Computed values

CH3-terminated α-cristobalite SiO2(101) (4.9 Si-CH3/nm²), reacted F2 (split into CH3F (with CH3 from the slab, with no bond to the surface) and F (on Si)), coverage 0.61 per nm²
functional: r2SCAN on r2SCAN+rVV10 geometries
remark: other products may be lower
ΔE_vac relative to the adsorbate-free surface: 0.37 eV

(0001)-oriented α-Al2O3 with its surface hydroxylated to 15.3 bridging OH per nm², intact adsorbed acetylacetone (enol), coverage 0.73 per nm²
functional: r2SCAN on r2SCAN+rVV10 geometries
ΔE_vac relative to the adsorbate-free surface: -0.04 eV